DFT results

Calculations on a Cd atom occupying a B lattice site in Al7BN8 (space group Cm) (ordered alloy) with DFT-r2SCAN yield a shortest Cd–N separation, defect charge 0 of 2.18 Å, an off-centre displacement of the Cd atom at charge 0 of 0.14 Å, a shortest Cd–N separation, defect charge -1 of 2.20 Å and an off-centre displacement of the Cd atom at charge -1 of 0.09 Å.

Calculations on a Cd atom occupying a C lattice site in Si2CN4 (space group Aea2) with DFT-HSE06 yield a shortest Cd–N separation, defect charge +4 of 2.20 Å, an off-centre displacement of the Cd atom at charge +4 of 2.74 Å, a shortest Cd–N separation, defect charge +3 of 2.30 Å, an off-centre displacement of the Cd atom at charge +3 of 2.47 Å, a shortest Cd–N separation, defect charge +2 of 2.27 Å and an off-centre displacement of the Cd atom at charge +2 of 1.83 Å.